Calculated properties

With PBEsol+DMFT, we obtain for Ti6In2N (P-3m1) a largest lasting moment of a d shell in the paramagnet of 0.303 μB, a largest instantaneous moment of a d shell of 1.657 μB and a mass enhancement of the quasiparticles of 1.383.
With PBEsol+DMFT, we obtain for RuTa₁₅ (Pm-3m, No. 221) (at 10 gigapascals) a largest lasting moment of a d shell in the paramagnet of 0.054 μB, a largest instantaneous moment of a d shell of 1.517 μB and a mass enhancement of the quasiparticles of 1.005.
Calculations on Co₄TiSi₃ (I4/mmm, No. 139) (at 9 gigapascals) with PBEsol+DMFT yield a largest lasting moment of a d shell in the paramagnet of 0.230 μB, a largest instantaneous moment of a d shell of 1.587 μB and a mass enhancement of the quasiparticles of 1.408.
Calculations on PtFe₆Mn (Pmm2, No. 25) (in the unit cell of MnFe₆Ni) with PBEsol+DMFT yield a largest lasting moment of a d shell in the paramagnet of 3.068 μB and a largest instantaneous moment of a d shell of 3.353 μB.
With PBEsol+DMFT, we obtain for CuPdAsO (P4/nmm, No. 129) (ε_biax = +0.75% in the (001) plane) a largest lasting moment of a d shell in the paramagnet of 0.390 μB, a largest instantaneous moment of a d shell of 0.859 μB and a mass enhancement of the quasiparticles of 1.805.
With PBEsol+DMFT, we obtain for Tl₂WMoO₈ (Immm, No. 71) a largest lasting moment of a d shell in the paramagnet of 0.651 μB, a largest instantaneous moment of a d shell of 1.686 μB and a mass enhancement of the quasiparticles of 1.565.
Calculations on MnNaCsH₆ (F-43m, No. 216) with PBEsol+DMFT yield a largest lasting moment of a d shell in the paramagnet of 3.260 μB and a largest instantaneous moment of a d shell of 3.419 μB.
Calculations on TiNiO₃ (R32, No. 155) with PBEsol+DMFT (remark: not the ground state) yield a largest lasting moment of a d shell in the paramagnet of 1.850 μB and a largest instantaneous moment of a d shell of 1.896 μB.